First-principles data

YNi4Si (Cmmm), element: H by the filling of voids (r2SCAN), in part estimated by learned potentials -> energy above competing phases after full H insertion 50 meV per atom